Calculated properties

Task: estimate the r²SCAN+rVV10 result for the band of the Ge-S stretch of SH bonded to Ge (2 modes per cell) at the reacting site before the step S-H* + MoO2Cl2 → S-MoO2Cl* + HCl on Ge(100)-(2×1):H,SH (one of each per dimer, SH at the same end of every dimer in a row) (cell area 1.3 nm²).
Answer: minimum harmonic wavenumber among the band's modes 376 1/cm and harmonic vibrational frequency of the band's highest mode 381 1/cm

Q: What does a mean-field microkinetic model on rev-vdW-DF2 (worse than guessing on published processes) give for Ir thermal ALD on Ir(111) with Ir(CH2CHCH2)(CO)3 as the precursor and H2O2 as the co-reactant (doses: 10 Pa for 2 s then 100 Pa for 10 s, with 5 s purges) (remark: this model missed its lab check; the model has no sink for the precursor's carbon, so any that stays limits growth; by-products leave only because the model's crowding weakens their binding; unlimited, CVD-like growth from an endless supply of gas, with solid C favoured)?
A: The net Ir GPC at 100 °C is 5.3 atoms/nm² and the net Ir GPC at 300 °C is 21 atoms/nm².

Q: What does ωB97M-V//r²SCAN+rVV10 give for pyridine adsorbed on hydroxylated α-Al2O3(0001), with 5.1 terminal OH and 5.1 bridging OH per nm² (adsorbed without dissociation, 0.73/nm²) (remark: not checked against measurements; a bond of the surface opens)?
A: The adsorption energy E_ads (negative = exothermic) is -1.40 eV.

Task: estimate the DD-r²SCAN result for an Al vacancy in cubic AlAs (net magnetization 1 μB (q = -2), 0 μB (q = -3)) (remark: such barriers missed their lab check, and real ones can be far lower).
Answer: E_b,n (classical, CC diagram, q = -2 before capture) 0.16 eV, activation barrier for capture of an electron at charge -2, Marcus model 0.20 eV and E_b (Marcus), hole capture, q = -3 1.04 eV

Task: estimate the DD-PBE0 on HSE06 geometries result for a Si-on-C antisite adjacent to a Ti atom occupying a Si lattice site in 4H-SiC (4H polytype, charge +1, spin 1/2, on the quasi-cubic site of C and the quasi-cubic site of Si, about C3v symmetry, nucleus: Si with 3 Si at 2.19 to 2.20 Å and 1 Ti at 2.49 Å, part of the defect and with the most spin).
Answer: ∫(ρ↑ − ρ↓) dV over the atom's Voronoi cell 0.343 electrons

Task: estimate the r²SCAN result for an O atom (bonded to 1 In and 2 Ga; to 2 In and 2 Ga without the defect; 3.15 Å from the defect) at an O vacancy (charge +2; the missing O was bonded to 2 In and 1 Ga; nearest metals Ga at 2.1 Å, In at 2.5 Å, In at 2.7 Å, In at 3.1 Å and In at 3.2 Å) in amorphous In-Ga oxide (In:Ga = 3:1) (remark: such values missed their lab check; a learned potential made the glass).
Answer: oxygen-17 quadrupolar coupling C_Q 4.11 MHz and electric-field-gradient (EFG) asymmetry η 0.69

Task: estimate the r²SCAN result for vacancy-mediated Pd diffusion in Ni3Si (Pm-3m) (Ni sublattice, paired with V_Ni, rich limits at the elemental references or the onset of spontaneous vacancy formation, other compounds not considered) (remark: this method missed its lab check; an upper bound; diffusion in real samples may be far faster).
Answer: activation energy of diffusion with equilibrium vacancies, Ni-rich 2.57 eV and activation energy of diffusion with equilibrium vacancies, Si-rich 1.99 eV

Task: estimate the HSE06 result for a C atom occupying an O lattice site adjacent to a F atom occupying an O lattice site in ferroelectric orthorhombic HfO2 (charge 0, spin 1/2, on the O site with 3 Hf at a mean 2.10 Å and the O site with 4 Hf at a mean 2.18 Å, about C1 symmetry, nucleus: O with 4 Hf at 2.12 to 2.25 Å, 2.56 Å from the atom with the most spin) (remark: this charge is never the stable one; the electron may be partly the host's own).
Answer: smallest-magnitude principal value of the ¹⁷O hyperfine tensor -20.1 MHz, principal component of A(¹⁷O) with the second-largest magnitude -20.4 MHz, ¹⁷O A-tensor eigenvalue of largest magnitude -47.7 MHz and core-polarisation term of the isotropic ¹⁷O HFCC 7.13 MHz

Task: estimate the r²SCAN+rVV10 result for the band of the N-H stretch of NH bonded to two Mo and N (one mode per cell) at the reacting site after the step N2H4 → NHNH2* + H* (N2H4 dissociates at a bond to H) on adsorbate-free Mo(110) (cell area 1.1 nm²) (remark: the product may have lower forms).
Answer: ⟨d⟩ of the stretching bonds 1.019 angstrom and longitudinal Cartesian force constant between the bonded atoms 39.2 eV/Å²

Task: estimate the r²SCAN+rVV10 result for the band of the Si-N stretch of NH bonded to Hf and Si (mixed with the motion of the slab's own bonds; twist of NH2 bonded to Hf and Si; 2 modes per cell) at the reacting site before the step N-Hf(NH2)(NMe2)2* + NH3 → N-Hf(NH2)2(NMe2)* + HNMe2 (earlier: Hf(NMe2)4 binds at N-H and loses NMe2 as HNMe2, then NH3 replaces the grafted group's NMe2 with NH2, releasing HNMe2) on β-Si3N4(0001) with 6.0 NH2/nm² and 6.0 NH/nm² (cell area 1.5 nm²) (remark: not checked against measurements).
Answer: surface-normal component of the infrared intensity per cell 85 km/mol

Task: estimate the rev-vdW-DF2//r²SCAN+rVV10 result for the reaction N-H* + AlCl3 → N-AlCl2* + HCl (first ligand exchange) on NH2- and H-covered AlN(10-10), each outermost Al bearing one NH2 and each outermost N one H (0.93 nm² surface cell) (remark: r2SCAN+rVV10 missed its lab check on barriers; the path ends above the lowest product, and the step's own rise may be far lower).
Answer: ΔE‡_overall, largest rise from any state to a subsequent one, desorption step included 1.29 eV

Task: estimate the r²SCAN (VASP) result for Li interstitial at the (111) ISF in InAs (F-43m) (+1 charge state, referenced to its preferred bulk site on the energetically favored side of the polar fault) (remark: not checked against measurements; uncertain by about 0.005 eV from the potential step across the fault).
Answer: site energy E_site for a position adjacent to 4 In and 6 As, offset 12.8 Å from the middle of the fault toward the anion-polar face 0.423 eV

Task: estimate the r²SCAN result for a Hf atom (bonded to 7 O at 1.98 to 2.31 Å; bonded to the added O; 2.7 Å into the monoclinic HfO2(010) from the electrode's outer plane) at interstitial O (1.5 Å outside the electrode's outer plane) in a stack of monoclinic HfO2(010) between Mo(110) electrodes with 5.6 more O per nm² (remark: one small model of the interface).
Answer: q_Bader(Hf) in the ground state 2.67 e and screening charge (electrons gained) on the core-hole atom in bands within roughly 1 eV of E_F 0.38

Task: estimate the r²SCAN+rVV10 result for the ligand transfer O* + TiF4 → O-TiF3* + F*, which hands F to a top Mg atom (originally bonded to 5 O) on bare MgO(100) surface (1.41 nm² surface cell) (remark: not checked against measurements).
Answer: ΔE_ads before reaction (negative if bound) -2.50 eV and reaction energy from the separated reactants to the product -0.10 eV

Q: What does r²SCAN give for interstitial Pd (Pd_i) diffusion in W2C (P-31m) (remark: not checked against measurements)?
A: The E_m in the (001) plane is 1.74 eV, the activation energy for migration in three dimensions is 3.09 eV and the solution energy at the highest saddle point, relative to bulk Pd is 5.92 eV.

Q: What does r²SCAN give for an O atom (bonded to 1 Ga and 3 Zn; 3.03 Å from the defect) at an O vacancy (charge +2; the missing O was bonded to 2 Ga and 1 Zn; nearest metals Zn at 1.8 Å, Ga at 2.0 Å, Ga at 2.4 Å, Ga at 3.0 Å and Zn at 3.2 Å) in amorphous Ga-Zn oxide (Ga:Zn = 1:1) (remark: not checked against measurements; a learned potential made the glass; without the cell's charged background, about 0.2 eV higher per unit of positive charge; with the core hole its sign may differ)?
A: The initial-state ΔBE(O 1s) vs. the O mean in the defect-free film is 0.39 eV and the initial-state contribution to the O 1s binding energy shift, referenced to the same atom with no defect present is 0.09 eV.